Q: What does r2SCAN+D3(BJ)-ATM give for N substituting for O (site 1 of 7) in Y3TaO7 (P-1) (1 in 28)?
A: The calculated gap between filled and empty levels is 1.546 eV.

Q: What does r2SCAN+SOC give for SnPt3Se8 (C2/m)?
A: The calculated gap between filled and empty levels is 0.170 eV.

Task: estimate the HSEsol result for neutral V_N (site 4 of 6) in Al5GaN6 (P3m1, no. 156) (48-atom cell).
Answer: calculated gap between filled and empty levels 0.000 eV

Q: What does vdW-DF-cx give for Ge_As (site 2 of 2) in In6PAs2Sb3 (P3m1, no. 156) (1 in 6)?
A: The calculated gap between filled and empty levels is 0.000 eV.

Q: What does PBEsol give for neutral V_Cs in HgSnCs2Br6 (R-3, no. 148) (30-atom cell)?
A: The calculated gap between filled and empty levels is 0.000 eV.

Task: estimate the HISS result for a 2D form of MoCu2Cl6.
Answer: calculated gap between filled and empty levels 1.527 eV and largest spin moment on one atom 1.618 μB

Q: What does PBEsol give for Se_Ag (site 2 of 2) in silver tetrathioarsenate (Ag3AsS4) (Pmn2_1, no. 31) (1 in 12)?
A: The calculated gap between filled and empty levels is 0.107 eV.

Task: estimate the GW (G₀W₀@r2SCAN) result for Te_Br in YClBr2 (C2/m, no. 12) (1 in 16).
Answer: calculated gap between filled and empty levels 2.966 eV

Q: What does vdW-DF give for Cl_S (site 3 of 5) in a sheet of Ti2Hf3S10 (1 in 20)?
A: The calculated gap between filled and empty levels is 0.000 eV.

Task: estimate the PBEsol result for Ni_Zn (site 1 of 2) in Zn2Cd2Mg3O7 (Cm, no. 8) (1 in 6) (remark: doubtful: the moment doesn't fit the electron count, so bands are partly filled on this k-mesh).
Answer: calculated gap between filled and empty levels 0.000 eV

Task: estimate the PBEsol result for Cu substituting for Hg in AgHg2GaTe4 (I-42m) (1 in 8).
Answer: calculated gap between filled and empty levels 0.000 eV

Q: What does HSE06 give for Na_Mo in monoclinic zinc molybdenum oxide (1 in 4)?
A: The calculated gap between filled and empty levels is 0.196 eV, the net spin moment of the cell is 5 μB and the largest spin moment on one atom is 0.918 μB.

Q: What does PBEsol give for PdPtTe2Se2 (P2_1/c, no. 14)?
A: The calculated gap between filled and empty levels is 0.000 eV.

Task: estimate the PBEsol result for Co substituting for Mg (4-fold site) in Mg2SiO4 (Cmc21) (1 in 12).
Answer: calculated gap between filled and empty levels 0.672 eV

Task: estimate the GW (G₀W₀@r2SCAN) result for neutral H_i in copper(I) chromite (CuCrO2) (C2/m, no. 12) (32-atom cell).
Answer: calculated gap between filled and empty levels 0.962 eV

Task: estimate the HSE06 result for In5AsSb4 (Cm, no. 8).
Answer: calculated gap between filled and empty levels 0.159 eV

Q: What does LDA give for Bi_As in Ga2CaAs2 (P6_3/mmc, no. 194) (25% Bi)?
A: The calculated gap between filled and empty levels is 0.000 eV.

Task: estimate the PBEsol result for Cd substituting for Ga (site 3 of 3) in InGa5Sb6 (P-4m2) (1 in 10).
Answer: calculated gap between filled and empty levels 0.000 eV

Q: What does PBEsol+D3(BJ) give for Si_Al in AlCa2GeP (P-1, no. 2) (1 in 6)?
A: The calculated gap between filled and empty levels is 0.000 eV.

Task: estimate the PBEsol result for SnCdPbTe3 (P1, no. 1).
Answer: calculated gap between filled and empty levels 0.000 eV

Q: What does r²SCAN give for Co_Cu in BiCuSr (P6_3/mmc, no. 194) (1 in 8) (remark: doubtful: the moment doesn't fit the electron count, so bands are partly filled on this k-mesh)?
A: The calculated gap between filled and empty levels is 0.000 eV.

Q: What does LDA give for S_Sb (site 6 of 8) in GaIn3Sb4 (Cm, no. 8) (1 in 24)?
A: The calculated gap between filled and empty levels is 0.000 eV.

Task: estimate the LDA result for Pb substituting for In (next to 1 As and 3 P) in In2Ga4PAs5 (P3m1) (25% Pb).
Answer: calculated gap between filled and empty levels 0.000 eV

Q: What does optB88-vdW give for As_P (site 5 of 5) in Ga2InB2P5 (R3m, no. 160) (1 in 15)?
A: The calculated gap between filled and empty levels is 0.000 eV.